Cs₃KAu₂AsP (Pm, monoclinic), +1% biaxial strain in the (001) plane / PBEsol (remark: without LO-TO splitting) / ω_max(Γ): 295 1/cm
CO2 (C2) / r2SCAN / calculated smallest valence-to-conduction band gap at the same k-point: 8.508 eV
PdCo8 (I4/mmm), +3% biaxial strain in the (001) plane, other dimensions held / SevenNet-0 (machine-learned potential) / minimum optical phonon frequency ω_min at the Γ point (imaginary modes negative): 84.35 1/cm
Cd4SSe3 (R3m) / PBEsol (remark: without LO-TO splitting) / ω_max(Γ): 272 1/cm
B3 MgTe / PBEsol / arithmetic mean of the Voigt and Reuss shear moduli: 11.64 GPa / Hill-averaged Young's modulus: 31.57 GPa / elastic stiffness c11: 45.75 GPa / elastic stiffness c12: 31.86 GPa / elastic stiffness c44: 16.45 GPa
Zr3Nb3Ir2 (Pmm2) / LAK / density of states within about 0.2 eV of the Fermi energy: 0.803 states/eV per atom
In₃Al₂P₂As₃ (R3m, rhombohedral), +1% biaxial strain in the (0001) plane / r2SCAN / calculated smallest valence-to-conduction band gap at the same k-point: 0.907 eV
Mo₅CuAl₂ (P4̄m2, tetragonal) / HISS / calculated E_gap: 0.0 eV